Q: What does HSE06 give for a zinc–chlorine defect pair (Zn<sub>Al</sub>–Cl<sub>O</sub>) in α-alumina (charge +1, spin 1/2, about C1 symmetry, nucleus: Al with 5 O at 1.78 to 2.03 Å and 1 Cl at 2.25 Å, 2.03 Å from the atom with the most spin) (remark: the sign means little, as η is near 1)?
A: The ²⁷Al quadrupolar coupling constant is 5.23 MHz and the asymmetry parameter η is 0.98.

Q: What does DD-PBE0 on HSE06 geometries give for sulfur replacing nitrogen in aluminum nitride (charge 0, spin 1/2, about Cs symmetry, nucleus: Al with 3 N at 1.88 to 1.89 Å and 1 S at 2.31 Å, with the most spin)?
A: The ²⁷Al quadrupolar coupling constant is 5.39 MHz and the atomic spin population (Voronoi partitioning) is 0.278 electrons.

Q: What does HSE06 give for a vacancy–aluminum defect pair (Vac<sub>O</sub>–Al<sub>La</sub>) in hexagonal lanthanum oxide in P-3m1 (charge -2, spin 1, on the O site with 4 La at a mean 2.39 Å, about C1 symmetry, nucleus: Al with 3 O at 1.83 to 1.86 Å, part of the defect, 3.91 Å from the atom with the most spin) (remark: the ground state is unsure; probably depends on the cell's size)?
A: The ²⁷Al quadrupolar coupling constant is 8.58 MHz, the asymmetry parameter η is 0.73, the atomic spin population (Voronoi partitioning) is 0.006 electrons, the s-orbital spin population in the atom's PAW sphere is 0.001 electrons and the atomic p spin population ρ<sub>p</sub> (PAW sphere) is 0.001 electrons.